Crystal & Space group & Case & Method & Remark & ²⁹Si principal hyperfine coupling constant (smallest in magnitude) [MHz] & ²⁹Si principal hyperfine coupling constant (intermediate in magnitude) [MHz] & ²⁹Si A-tensor eigenvalue of greatest magnitude [MHz] \\
\hline
3C-SiC & F-43m & interstitial Si, 3C polytype, charge +2, spin 1, about C3v symmetry, nucleus: Si with 4 C at 1.83 Å and 6 Si at 2.38 to 2.40 Å, part of the defect and with the most spin & HSE06 & the ground state is unsure; the cell is far too small for this state; the isotropic part lacks core polarization & -0.03 & -3.23 & -3.23 \\
cubic GaAs & - & gallium–silicon complex (Ga_As–Si_As), charge +1, spin 1, about Cs symmetry, nucleus: Si with 4 Ga at 2.36 to 2.45 Å, part of the defect, 4.05 Å from the atom with the most spin & HSE06 & the ground state is unsure; the isotropic part lacks core polarization & -0.34 & -1.44 & 1.55 \\
beta-Si3N4 & P63/m & Mg on Si's site next to Si on N's site, charge -2, spin 1/2, on the N site with 3 Si at a mean 1.74 Å, about Cs symmetry, nucleus: Si with 4 N at 1.75 to 1.76 Å, 2.83 Å from the atom with the most spin & HSE06 & the isotropic part lacks core polarization & 7.67 & 11.5 & 11.7 \\
ZrSiO4 & No. 141 & phosphorus–vacancy complex (P_Si–V_Si), charge 0, spin 1/2, about Cs symmetry, nucleus: Si with 4 O at 1.62 to 1.64 Å, 4.32 Å from the atom with the most spin, mean of 2 alike & HSE06 & the isotropic part lacks core polarization & 0.32 & 0.69 & 0.73 \\